## CaMg5As4 [P-3m1], -3% biaxial strain in the (10-10) plane
MACE-MPA-0 (machine-learned potential) results
volume: 22.1 Å³/atom

## monoclinic Pb2Mg2SeSTe2 [No. 6]
DD-RSH-CAM+SOC results
calculated band gap: 0.98 eV